We ran RPBE + a Boltzmann size-effect model on B2 RhBe (grain-boundary-free, perfectly rough surfaces (p = 0), orientationally averaged) (remark: not checked against measurements; its bulk resistivity comes from a calculation that missed its lab check) and found that its electrical resistivity as a 5 nm thin film at 295 K is 12.0 uOhm cm, its electrical resistivity as a 10 nm thin film at 295 K is 9.31 uOhm cm, its electrical resistivity as a 20 nm thin film at 295 K is 7.90 uOhm cm and its electrical resistivity as a 50 nm thin film at 295 K is 7.09 uOhm cm. When the reaction Al(C2H5)F* → AlF* + C2H5* on Al-terminated Al3Ta(110) is calculated with optB88-vdW//rev-vdW-DF2 (remark: the same calculation in rev-vdW-DF2 missed its lab check; the saddle has no imaginary mode on a rigid slab; the saddle is mainly another motion than the bond's breaking), the forward activation barrier from the adsorbed reactant is 0.99 eV. When AlH3_ads on cobalt (0001) is calculated with r²SCAN+rVV10//rev-vdW-DF2 (remark: the same calculation in rev-vdW-DF2 missed its lab check on binding energies; some starts fell apart, so it may be short-lived), the harmonic Gibbs free energy of adsorption at 10 Pa and 200 °C is -1.38 eV, the harmonic Gibbs free energy of adsorption at 10 Pa and 300 °C is -1.13 eV and the harmonic Gibbs free energy of adsorption at 10 Pa and 400 °C is -0.89 eV. We ran RPBE on H at the Rh(111)/TiN(111) coincidence interface with Ti-terminated TiN (1.00 nm² of interface per solute atom, surface cell ratio 16:13, relative rotation 13.9°, residual TiN strain -0.4% / -0.4%) (remark: the same calculation in r2SCAN missed its lab check; an idealized interface, with no sites tried inside the TiN; the conductor would break within itself first) and found that its solute-induced change in the work of separation per solute atom in the Rice-Wang model, solute on the Rh side after fracture (negative = embrittling) is -0.48 eV. We ran r²SCAN on a Si dopant on a Ga site (Si(Ga)) in GaP (charge +1, atom: Ga with 4 P at 2.35 to 2.40 Å, 3.9 Å from the defect) and found that its QTAIM atomic charge of Ga in the ground state is 0.80 e and its change in Ga Bader charge relative to the perfect crystal is 0.00 e. When the gas-phase dissociative electron attachment e⁻ + MoO(NH2) → Mo(NH2)⁻ + O is calculated with PBE0-D3(BJ)//ωB97X-D3(BJ) (remark: not checked against measurements), the 0 K thermochemical threshold energy is 5.92 eV. When oxygen vacancy near the interface of (0001)-oriented Al0.25Ga0.75N with Al2O3 (depth 4.8 Å in a-Al2O3 from interface 1 with the Ga face (0001) of Al0.25Ga0.75N, site with 3 Al neighbours, EF = EV(Al0.25Ga0.75N), referenced to isolated O2 molecules) is calculated with HSE (remark: one site in one model; a nearby site is lower; a lower state of another sort isn't counted; not converged with the cell's size; a lower structure may be missing; not checked against measurements), the formation energy of the +2 charge state is 1.45 eV. When Ni-doped monoclinic ZrO2 (P21/c) with Ni on 3.12% of cation sites and charge-compensating vacancies on 1.56% of O sites (zero stress, one Zr31NiO63 special quasirandom structure (SQS)) is calculated with LDA (remark: not checked against measurements), the tr(ε∞)/3 is 5.31. We ran r²SCAN with HSE06 band edges on Zn in an interstitial position (Zn(i)) in Al7BN8 [Cm] (ordered alloy) (remark: a lower state may be missing; a further charge may be stable) and found that its most positive thermodynamically stable charge state is 2 e and its q_min (lowest stable charge state) is 0.00 e. When the reaction Ti(OCH3)4* + 4 H* (on O) → Ti vacancy holding 4 H + Ti(OCH3)4(g) at a top Ti atom (originally bonded to 5 O) on clean anatase TiO2 (101) slab (in-plane supercell area: 1.55 nm2) is calculated with rev-vdW-DF2//r²SCAN+rVV10 (remark: not checked against measurements; a state may be metastable), the E_des of the etch product is 2.18 eV. We ran optB88-vdW//rev-vdW-DF2 on cyclo[CH(SiI)CHCHCHCH] adsorbed on the Si-terminated (011) surface of MnP-type RhSi (b < a < c) (remark: the same calculation in rev-vdW-DF2 missed its lab check) and found that its energy of formation from HI(g), SiH4(g), CH4(g) and H2(g) is 2.78 eV. We ran HSE on the vacancy–vacancy complex (V(O)–V(O)) in A-type La2O3 (charge +1, spin 1/2, on the O site with 6 La at a mean 2.73 Å and the O site with 4 La at a mean 2.39 Å, about Cs symmetry, nucleus: La with 6 O at 2.33 to 2.74 Å, 6.69 Å from the atom with the most spin) and found that its N↑ − N↓ in the atom's Voronoi cell is 0.084 electrons, its s-orbital spin population in the atom's PAW sphere is 0.002 electrons, its p contribution to the site's PAW-sphere spin magnetisation is 0.006 electrons, its d-orbital spin population in the atom's PAW sphere is 0.015 electrons and its f-orbital spin population in the atom's PAW sphere is 0.003 electrons. We ran r²SCAN on In on Sn's site next to a vacancy of O in rutile SnO2 [P42/mnm] (charge +1) (remark: such values missed their lab check) and found that its initial-state O 1s core-level shift (CLS) in binding energy vs. pristine bulk, mean over 2 atoms 3.8 Å from the defect centre is 0.71 eV, its defect-induced change in the 1s binding energy of one oxygen atom 4.1 Å from the center of the defect (initial-state model, relative to the perfect crystal) is 0.48 eV and its defect-induced change in the 1s binding energy of one oxygen atom 5.1 Å from the center of the defect (initial-state model, relative to the perfect crystal) is 0.58 eV. We ran rev-vdW-DF2 on SiH3OC(CH3)(CHC(CH3)(O))* → SiH2OC(CH3)(CHC(CH3)(O))* + H* on Ir(111) (remark: this method missed its lab check; a lower, chelated state may have been missed; the barrier may be far too high, as the path may not begin at the reactant's lowest pose; it probably has a faster way to split; no saddle was found on the path; further bonds break past the saddle) and found that its activation energy along the proposed path, from the adsorbed reactant is 0.65 eV. We ran r²SCAN on a Ga atom (bonded to 4 O at 1.83 to 1.88 Å) in amorphous In-Ga-Zn oxide (In:Ga:Zn = 1:1:2) (defect-free, quenched sample 6) (remark: such values missed their lab check; a learned potential made the glass) and found that its ⁷¹Ga QCC (C_Q) is -11.0 MHz and its electric field gradient asymmetry parameter is 0.82. We ran rev-vdW-DF2//r²SCAN+rVV10 on the reaction O(g) → O(surface) on initially bare TiN(100), after adsorbing 2.8 O per nm² (0.71 nm² cell) (remark: not checked against measurements; a rebuilt layer, which a real surface needn't reach) and found that its coverage-averaged reaction energy, 0 → this coverage is -5.97 eV. We ran rev-vdW-DF2 on the reaction of adsorbed AlI with adsorbed H to form adsorbed Al and adsorbed HI on Mo(321) (remark: this method puts whole depositions too far uphill) and found that its surface reaction energy ΔE, each adsorbate in its own cell is 2.10 eV. We ran GGA-PBEsol on cluster of 3 Ta atoms on Ti(0001) (most stable configuration found, no reaction with the surface) (remark: the same calculation in r2SCAN+rVV10 missed its lab check; includes a change of the slab's own moment; the program warned about an electronic state; the slab's magnetism may be an artefact) and found that its energy cost of splitting off one atom as an isolated adatom is 1.95 eV. We ran HSE on H interstitial near the amorphous HfO2/amorphous InGaZn4O7 interface (z = 4.7 Å into a-HfO2 (z = 0 at interface 1), nearest bonded atoms 1 O at q = +1 and 3 Hf at q = -1) (remark: one site in one model) and found that its net spin moment, q = +1 is 0.00 μ_B, its nearest-neighbor distance of the H atom, to O, charge state +1 is 0.994 angstrom and its partial charge of the hydrogen atom from intrinsic atomic orbitals, charge state +1 is 0.36 e. We ran r²SCAN on HSE06 geometries on the N–vacancy complex (N(As)–V(Ga)) in GaAs (charge -2, spin 1/2, about C1 symmetry, nucleus: As with 3 Ga at 2.43 to 2.47 Å, 3.52 Å from the atom with the most spin) (remark: the isotropic part lacks core polarization; in a test radical the isotropic part was over 25% off the all-electron value) and found that its A_iso(⁷⁵As) is 355 MHz and its ⁷⁵As anisotropic HFCC (A∥ − A_iso)/2 is 71.5 MHz. When an unsupported (100) nanosheet of 3 cation layers taken from the θ polymorph of Al2O3 (C2/m) (orientation given in the axes of a 11.8 × 2.9 × 5.6 Å cell, both faces clean) is calculated with one-shot HSE06 on r²SCAN+rVV10 orbitals and geometries (remark: not checked against measurements; the k-mesh can miss a band edge), the ionization potential (IP) at the face with the higher vacuum level is 9.37 eV, the IE (lower-E_vac face) is 6.73 eV, the χ (face with higher E_vac) is 4.50 eV, the χ (surface with lower E_vac) is 1.85 eV and the theoretical bandgap (counting any surface states) is 4.87 eV. When the decomposition of chemisorbed or physisorbed Al(CH3)3F to surface-bound Al(CH3)3 and F on Al/Ir-terminated IrAl(110) is calculated with r²SCAN+rVV10//rev-vdW-DF2 (remark: this method puts whole depositions too far uphill; a bond is so stretched that an adsorbate may be little more than its pieces), the surface reaction energy ΔE, each adsorbate in its own cell is 1.04 eV. When a recoil event initiated on the germanium sublattice of ordered Si0.5Ge0.5 [F-43m] (primary knock-on atom with 4 bonds to Si, given 20.6 eV of kinetic energy along [1 0.08 0.09], 55° from head-on with a bonded neighbor, aimed 1.4 Å wide of the Si atom 4.4 Å ahead, one 144-atom simulation at 0 K) is calculated with RPBE on r²SCAN geometries (remark: not checked against measurements), the E_stored (relaxed defect configuration) is 5.50 eV. When a C atom (bonded to 2 H, N and C) of gaseous (3-dimethylaminopropyl)dimethylindium (InMe2(dmp)) (isolated molecular species) is calculated with r²SCAN+rVV10, the d_min(C–H) is 1.09 angstrom, the distance from C to its farthest bonded H neighbor is 1.10 angstrom, the carbon–nitrogen bond length is 1.48 angstrom and the r(C-C) is 1.53 angstrom.